When NiRuSb2Ti2 in I-42d is calculated with r²SCAN + spin-orbit coupling (remark: The undoped crystal's own electrons and holes change the coefficient by 10 μV/K or more up to 10¹⁹ per cm³ at 600 K and up to 10²⁰ at 900 K, and the second set's often at heavier doping and lower temperature too. Those values, of which some even have their sign reversed, hang on the gap, and on giving electrons and holes the same relaxation time. HSE06 gives these bands a gap of 0.75 eV), the undoped conductivity over relaxation time (300 K) is 0.00020 ×10¹⁸ per Ω m s, the undoped conductivity over relaxation time (600 K) is 0.061 ×10¹⁸ per Ω m s and the undoped conductivity over relaxation time (900 K) is 0.57 ×10¹⁸ per Ω m s.

We ran r2SCAN meta-GGA on KNaS2O7 in P-1 and found that its isochoric specific heat at 298 K is 0.777 J/(g K).

When T2-B2SiV5 is calculated with r2SCAN meta-GGA, the resistivity at 300 K (a) is 24 μΩ cm and the resistivity at 300 K (c) is 20 μΩ cm.

We ran r²SCAN + spin-orbit coupling on n-type carriers in Ag2Si2Sr in I4/mmm (remark: The undoped crystal's own electrons and holes change the coefficient by 10 μV/K or more up to 10²¹ per cm³ at 300 K, up to 10²¹ at 600 K and up to 10²¹ at 900 K, and the second set's often at heavier doping and lower temperature too. Those values, of which some even have their sign reversed, hang on the overlap, and on giving electrons and holes the same relaxation time. r2SCAN can close a real gap) and found that its Seebeck coefficient at 600 K (doping 1e+18 per cm³) is 0 μV/K, its Seebeck coefficient at 600 K (doping 1e+19 per cm³) is 0 μV/K, its Seebeck coefficient at 600 K (doping 1e+20 per cm³) is 0 μV/K and its Seebeck coefficient at 600 K (doping 1e+21 per cm³) is 1 μV/K.

We ran r2SCAN meta-GGA on trirutile O6Ta2Zn and found that its mean on site force constant (Zn) is 115 N/m, its mean on site force constant (Ta) is 450 N/m and its mean on site force constant (O) is 226 N/m.

When SrAlSiH in P3m1 is calculated with r2SCAN meta-GGA, the highest mode slope is 9.5 cm-1/GPa, the highest mode Gruneisen parameter is 0.38, the least Gruneisen parameter of modes from 50 cm-1 is 0.01 and the bulk modulus is 52 GPa.

When NiRuSb2Zr2 in I-42d is calculated with r2SCAN meta-GGA, the refractive indices for light polarised (across c) is 4.178 and the refractive indices for light polarised (along c) is 4.184.

When CuGe2P3 in Imm2 is calculated with r2SCAN meta-GGA, the mean on site force constant (Cu) is 118 N/m, the mean on site force constant (Ge) is 202 N/m and the mean on site force constant (P) is 194 N/m.

We ran r2SCAN meta-GGA on Na2O3Zn2 in P4_32_12 (at T = 300 K) and found that its median free path (heat carriers) is 35 nm, its median speed (heat carriers) is 2.6 km/s and its median lifetime (heat carriers) is 10 ps.

When O3RuSr in Cm is calculated with PBEsol+U, the highest polar longitudinal frequency is 732 cm-1.

We ran r²SCAN+rVV10 on Ba3AlAs3 in Cmce and found that its highest phonon frequency is 344 cm-1, its highest longitudinal phonon frequency at gamma is 344 cm-1, its mean phonon frequency is 129 cm-1, its Debye temperature of the mean phonon frequency is 247 K, its widest phonon gap is 85 cm-1 and its zero point energy is 24.0 meV/atom.

When ilmenite BiNaO3 in R-3 (at T = 600 K) is calculated with r2SCAN meta-GGA, the median free path (heat carriers) is 14 nm, the median speed (heat carriers) is 2.4 km/s and the median lifetime (heat carriers) is 6.2 ps.